formula; system; functional; remark; average O-Ti ICOHP for added O bonded to 3 Ti (at least one of them more than 0.6 Å above the O) [eV]; O–Ti bond order ⟨ICOBI⟩ for added O with 3-fold Ti coordination and at least one bonded Ti more than 0.6 Å above it
TiN(100) from a bare start, with 11.2 N per nm² substituted, each by 2 O; lateral cell area of 0.71 nm²; r²SCAN+rVV10; "a rebuilt layer, which a real surface needn't reach; from a provisional projection"; -4.38; 0.63